Simulation summary

Within HISS, HfTi3CN2 (space group P1) (remark: doubtful: it includes the strain energy of another functional's geometry) is found to have an E_mix (ref. Hf4CN2 and Ti4CN2, both P1) of 29.07 meV/atom.
Within hybrid DFT (HSE06), ordered Hf1.5Ti2.5CN2 (space group No. 1) (remark: doubtful: it includes the strain energy of another functional's geometry) is found to have an E_mix (ref. Hf4CN2 and Ti4CN2, both P1) of 31.51 meV/atom.